Calculations on TlCdRhCl6 [#149] (biaxial ε∥ = -0.5%, (10-10) plane) with HSE06 (remark: without LO-TO splitting) yield a top zone-centre optical mode of 318 cm⁻¹.

With PBEsol, we obtain for BaCu2GeSe4 [#23] (biaxial ε∥ = +0.75%, (001) plane) (remark: without LO-TO splitting) a top zone-centre optical mode of 276 cm⁻¹.

With MACE-MPA-0 (machine-learned potential), we obtain for PtAgCu3 [#160] (lattice fixed to that of NiAgCu3) (remark: without LO-TO splitting) a top zone-centre optical mode of 272 cm⁻¹.

With MACE-MPA-0 (machine-learned potential), we obtain for C5Si3 [#6] (remark: without LO-TO splitting) a top zone-centre optical mode of 843 cm⁻¹.

With HSE06, we obtain for Mg3AgGa2Al3 [#189] (remark: without LO-TO splitting) a top zone-centre optical mode of 278 cm⁻¹.

Calculations on CuInSiS4 [#82] (+1% equibiaxial strain in (001), other strain components zero) with PBEsol (remark: without LO-TO splitting) yield a top zone-centre optical mode of 511 cm⁻¹.

With PBEsol, we obtain for BaGa2As2 [#166] (remark: without LO-TO splitting) a top zone-centre optical mode of 262 cm⁻¹.

With PBEsol, we obtain for Co2HfSi2 [#139] (+1.5% equibiaxial strain in (100), other strain components zero) (remark: without LO-TO splitting) a top zone-centre optical mode of 502 cm⁻¹.